Simulation summary

Q: What does r²SCAN+rVV10 with HSE06 band edges give for Ag vacancy in Ag2SnTe2Se (Cmc21) (in the growth that favours it most)?
A: The formation energy with the Fermi level at midgap is 0.30 eV.

Q: What does r²SCAN with HSE06 band edges give for Nd on Cu's site in NdCuS2 (P21/c) (in the growth that favours it most)?
A: The formation energy with the Fermi level at midgap is 3.31 eV.